DFT results

Ag2NiAu9 in C2/m by MACE-MPA-0 (machine-learned potential) -> bulk modulus B0 126 GPa
Cd4STe3 in #160 by r²SCAN+D4 -> computed band gap Eg 0.7 eV
Mg2HgZnSe3S in #8, under 1.5 GPa by DFT (r2SCAN) -> atomic volume 24 Å³ per atom
copper molybdenum chloride (Cu2MoCl6) in #146 by HLE17 -> electronic DOS in a window of about ±0.2 eV centered on the Fermi energy 0.596 states/eV per atom, spin polarization near EF 99.95 %, largest atomic spin magnetic moment 2.234 μB
silver tantalum oxide (AgTaO3) in #221 by hybrid DFT (HSE06) -> density 9.025 g/cm3, ⟨dNN⟩ 2.143 Å, lattice parameter a 3.957 Å, mean Ag-site bond distance (CN = 12) 2.798 Å; vs experiment: AgTaO3 (perovskite type): density = 9.244 g/cm³ (X-ray cell volume)
RbZnCO3F in P-6m2 by DFT-PBEsol -> average electron effective mass 0.37 m_0
Zn2Hg2SSe3 in #113 by DFT (r2SCAN) -> strong-absorption onset (α = 10 μm⁻¹) 1.851 eV, reflectance at 589 nm 25.89 %, extinction coefficient k at 589 nm 0.564, optical constant n at 193 nm 2.008, extinction coefficient k at 193 nm 1.702
NiNO2F6 in #65 by rev-vdW-DF2 -> atomic volume 12 Å³ per atom
vanadium tungsten germanide (VW4Ge3) in #140 by DFT (r2SCAN) -> computed band gap Eg 0.0 eV
RuFe2ZnC in P4/mmm, +2.4% uniaxial strain along [001] by DFT-PBEsol -> electronic DOS in a window of about ±0.2 eV centered on the Fermi energy 0.685 states/eV per atom, spin polarization near EF -46.02 %, largest atomic spin magnetic moment 1.878 μB, E_MCA (positive: easy axis, negative: easy plane) 0.270 meV atom⁻¹, magnetocrystalline anisotropy energy density (positive for an easy axis) 3.793 MJ/m³, M_orb for the most magnetic atomic species 0.061 μB
vanadium sulfide (VS2) in #205, parallel spins by LDA+U -> computed band gap Eg 0.9 eV
tantalum sulfide (TaS2), atomically thin sheet, +2.4% in-plane uniaxial strain perpendicular to the shortest lattice vector by WC -> electronic DOS in a window of about ±0.2 eV centered on the Fermi energy 0.793 states/eV per atom
Ga4NAs3 in #25 by BEEF-vdW -> atomic volume 21 Å³ per atom
calcium zirconium oxide (Ca4Zr3O10) in #139, under 4 GPa by hybrid DFT (HSE06) -> lattice parameter a 4.070 Å, c-axis length 28.09 Å, density 4.239 g/cm3, ⟨dNN⟩ 2.143 Å, minimum first-shell distance around O 2.028 Å, longest O–X distance (X = first-shell neighbor) 2.159 Å
C12H4F4Cl2Se2 in #2 by r²SCAN+D3(BJ) -> computed band gap Eg 1.9 eV
tantalum titanium oxide (TaTi2O6) in #162, ordering with P-31m symmetry, 33% of pairs unlike by DFT (r2SCAN) -> atomic volume 11 Å³ per atom